{"formula": "BiSb3Se4Cl4", "sg": "#8", "xc": "HSE06+D3(BJ)", "electron effective mass [mₑ]": 0.35}